First-principles data

compound & symmetry & case & functional & remark & enthalpy of formation [eV/atom] & observed \\
\hline
Sn$_8$AuPd & C222, no. 21 & - & TPSS & doubtful: it includes the strain energy of another functional's geometry & -0.2 & - \\
ordered In$_{0.4}$Ga$_{0.2}$Al$_{0.4}$P & R3m, no. 160 & - & PBEsol & - & -0.4 & - \\
Ru$_2$LaP$_2$ & I4/mmm, no. 139 & - & PBEsol & - & -1.1 & - \\
ordered W$_{0.5}$Mo$_{0.5}$AsI & - & two-dimensional (2D) nanosheet & revPBE & doubtful: it includes the strain energy of another functional's geometry & 0.2 & - \\
SnGeC2 & Cm & - & PET-OMAD-S+D3(BJ) (machine-learned potential) & - & 0.5 & - \\
InCuO$_2$ & P3m1, no. 156 & - & MACE-MPA-0 (machine-learned potential) & - & -1.0 & - \\
Sb2S3 & C2/m & sheet, 1 layer & PBE+D3(BJ) & - & -0.3 & - \\
ordered Na$_{0.5}$Li$_{3.5}$B$_2$O$_5$ & P1, no. 1 & - & LDA & doubtful: it includes the strain energy of another functional's geometry & -2.5 & - \\
MgGeBr$_6$ & R3, no. 146 & two-dimensional (2D) nanosheet, 1 ML & PBE+D3(BJ) & - & -1.0 & - \\
ordered In$_{0.4}$Ga$_{0.6}$As & Cm, no. 8 & - & r2SCAN & - & -0.4 & - \\
ordered MgI$_{1.25}$Br$_{0.75}$ & Cm, no. 8 & - & rSCAN & doubtful: it includes the strain energy of another functional's geometry & -1.5 & - \\
YLaGeI$_2$ & R3m, no. 160 & - & revPBE & doubtful: it includes the strain energy of another functional's geometry & -1.3 & - \\
ordered K$_{0.5}$Rb$_{0.5}$Au & Fm$\bar{3}$m, no. 225 & - & PET-MAD-S 1.6 (machine-learned potential) & - & -0.3 & - \\
ordered HfTa$_{0.5}$Nb$_{0.5}$Te$_4$ & C2/m, no. 12 & - & r2SCAN+D3(BJ) & - & -0.7 & - \\
In$_2$Fe$_9$GeC$_3$ & P$\bar{3}$m1, no. 164 & - & PBE & doubtful: it includes the strain energy of another functional's geometry & 0.1 & - \\
TiSiO$_4$ & Pmc2$_1$, no. 26 & - & r2SCAN & - & -3.1 & - \\
RbHInBP2O9 & P-1 & - & PBEsol+D3(BJ) & - & -2.2 & - \\
ε-SnCu$_3$ & Pmmn, no. 59 & - & PBEsol & - & 0.0 & formation enthalpy -32.8 kJ/mol (orthorhombic Cu3Ti type) \\
ordered Sn$_{0.5}$Ge$_{0.5}$Sb$_2$Te$_4$ & Cm, no. 8 & - & LDA & - & -0.1 & - \\
gamma-CuTi-type AgZr & - & - & r2SCAN+rVV10 & - & -0.1 & - \\
ordered BeCd$_{0.5}$Zn$_{0.5}$Te$_2$ & Cm, no. 8 & - & r2SCAN & - & -0.5 & - \\
matlockite-type BaFI & P4/nmm, no. 129 & - & SevenNet-0+D3(BJ) (machine-learned potential) & - & -3.1 & - \\
NiCoFe$_2$ & Cmcm, no. 63 & - & PET-OMat-S (machine-learned potential) & - & 0.0 & - \\
NiCuSrAs$_2$ & I$\bar{4}$m2, no. 119 & - & PET-OMat-S (machine-learned potential) & - & -0.6 & - \\
In$_6$P$_2$As$_3$Sb & Cm, no. 8 & - & r2SCAN & - & -0.3 & - \\
A15 Nb$_3$Ge & - & - & LDA & - & -0.3 & - \\
ordered In$_{0.5}$Ga$_{0.5}$Se & P3m1, no. 156 & two-dimensional (2D) nanosheet, 1 ML & PBE+D3(BJ) & - & -0.4 & - \\
BiSbSTe2 & R3m & - & r2SCAN+D3(BJ) & doubtful: it includes the strain energy of another functional's geometry & -0.3 & - \\
NiCoAs$_2$ & Pnnm, no. 58 & - & r2SCAN & doubtful: it includes the strain energy of another functional's geometry & -0.2 & - \\
AlB2-type YB$_2$ & - & - & PBEsol & - & -0.6 & - \\
Sn2ZrTiO6 & P4mm & - & SevenNet-l3i5 (machine-learned potential) & - & -2.3 & - \\
BiPb$_4$Hf$_4$Sr$_4$As & P1, no. 1 & - & PET-OMAD-S (machine-learned potential) & - & -0.4 & - \\